Calculated properties

With PBE, we obtain for GeHfO3 (Amm2, #38) (fixed GeTiO3 cell) an average distance from each atom to its closest neighbor of 1.931 angstrom and a ⟨d⟩ from the Hf site to its 4 NNs of 1.959 angstrom.

Calculations on Co3NiSi8 (Cmmm) (+2% uniaxial strain along [010]) with LDA yield a DOS within ~0.4 eV of E_F of 0.266 states/eV per atom.

Calculations on CdSnO2 (P4mm, #99) with HSE06 yield a calculated minimum direct band gap of 1.802 eV.

With PET-OMAD-S (machine-learned potential), we obtain for SnSi3CGe3 (Cm, #8) (under biaxial strain of -0.75% in the (010) plane) a strain-induced change in total energy of 0.958 meV per atom and a mean in-plane stress (negative in compression) of -1.103 GPa.